1. Ir2NiAgAl4 (space group Cmmm): DFT-HSE06 lowest optical phonon at the zone centre (negative if imaginary) 93.72 cm⁻¹
2. Rb2Zn2PAs (space group P-6m2): DFT-r2SCAN calculated band gap 0.80 eV
3. CdPbSTe (space group Pmm2): DFT-HSE06 formation energy -0.48 eV per atom
4. tetragonal Al2PBi (space group No. 122), -1.5% [001] uniaxial strain: PET-OMat-S (machine-learned potential) energy relative to the unstrained cell 0.981 meV/atom, uniaxial stress, positive in tension -0.801 GPa